{"formula": "CSi", "sg": "F-43m", "case": "Si-site Ge impurity at the Lomer edge dislocation with C core, Burgers vector 1/2⟨110⟩, line along ⟨110⟩, glide plane (001), core structure: 5/7 ring, one defect per 12.3 Å of line", "xc": "HSE06 on r²SCAN geometries", "remark": "the same calculation in r2SCAN missed its lab check in Si; the crystal between the cell's cores is strongly sheared", "binding energy to the dislocation (positive if they attract, Fermi level 0.34 eV above the valence band) [eV]": 0.60, "binding energy to the dislocation (positive if they attract, Fermi level 2.18 eV above the valence band) [eV]": 0.60}